Within r2SCAN+rVV10, SrAg5(0001) deposited on AlGa3N4(010) [wurtzite (11-20)] (remark: this method failed a lab check: work of separation) is found to have a work of separation per unit area of 1.37 J/m².
the junction between Ga0.5625Al0.4375As and Al0.75Ga0.25As0.875P0.125, coherently strained to (110)-oriented GaAs was studied in HSE06+SOC, where its electron barrier from the first layer into the second layer equals -0.178 eV, its hole barrier from the first layer into the second layer equals 0.232 eV, its calculated band gap of the first layer equals 1.92 eV and its calculated band gap of the second layer equals 1.98 eV.
Within r2SCAN+rVV10, Ag(001)/Li2CO3(001) (remark: this method failed a lab check: a work of adhesion's change between two substrates) is found to have an interface separation energy of 0.390 J/m², a work of adhesion (lesser of the work of separation and twice the metal surface energy) of 0.392 J/m² and a Young–Dupré contact angle of 134 °.
P63/mmc TaS2(0001) on P63/mmc Al5C3N(0001) was studied in r2SCAN+rVV10 (remark: this method failed a lab check: work of separation), where its work of separation per unit area equals 1.19 J/m².
the MnSi/SiGe(110) metal-semiconductor junction was studied in r2SCAN with HSE06 band edges, where its n-type SBH equals 0.639 eV and its p-type SBH equals 0.395 eV.
a film of Ba2ZrO4(001) on SrTe(100) was studied in r2SCAN+rVV10 with HSE06 band edges, where its hole barrier from the film into the substrate equals -1.61 eV and its electron barrier from the substrate into the film equals 0.799 eV.
Fm-3m Cu(110) on Pm-3m RbCaF3(110) was studied in r2SCAN+rVV10 (remark: this method failed a lab check: work of separation), where its work of separation per unit area equals 0.775 J/m².
Within r2SCAN+rVV10 with HSE06 band edges, P21/m MoTe2(001) on Pmn21 Cu2MgSiSe4(110) (remark: this method failed a lab check: a barrier's change between two metals on one substrate) is found to have an n-type SBH of 1.56 eV and a p-type SBH of 0.555 eV.
Within r2SCAN+rVV10, Mg2Sn(111) deposited on NaBr(100) is found to have a work of separation per unit area of 0.404 J/m², a shortest interfacial contact distance of 2.75 Å and an interfacial dipole of 0.859 eV.
a film of MgO(100) on Bi2GeTe4(0001) was studied in r2SCAN+rVV10 with HSE06 band edges, where its hole barrier from the film into the substrate equals -1.57 eV and its electron barrier from the substrate into the film equals 4.78 eV.
Within r2SCAN+rVV10, Rh(111)/SrHfO3(001) (remark: this method failed a lab check: a work of adhesion's change between two substrates) is found to have an interface separation energy of 1.58 J/m², a work of adhesion (lesser of the work of separation and twice the metal surface energy) of 1.58 J/m² and a Young–Dupré contact angle of 114 °.
Cmc21 Si2N2O(110) on Pnma Mg2SiO4(010) was studied in r2SCAN+rVV10 with HSE06 band edges, where its hole barrier from the film into the substrate equals 1.58 eV and its electron barrier from the substrate into the film equals 1.45 eV.
Within r2SCAN+rVV10, Cu(111) deposited on Mg2SiO4(100) is found to have a shortest interfacial contact distance of 2.28 Å and an interfacial dipole of 1.62 eV.
Within r2SCAN+rVV10 with HSE06 band edges, a film of SnO2(100) on PtO2(110) is found to have a hole barrier from the film into the substrate of -0.798 eV and an electron barrier from the substrate into the film of -0.0581 eV.
Within r2SCAN+rVV10 with HSE06 band edges, Pt(100)/SrS(100) (remark: this method failed a lab check: a barrier's change between two metals on one substrate) is found to have an n-type SBH of 1.56 eV and a p-type SBH of 1.85 eV.
Within r2SCAN+rVV10, P-3m1 ZrS2(0001) on Fm-3m Rb2S(111) is found to have a work of separation per unit area of 0.333 J/m², a shortest interfacial contact distance of 3.22 Å and an interfacial dipole of 2.58 eV.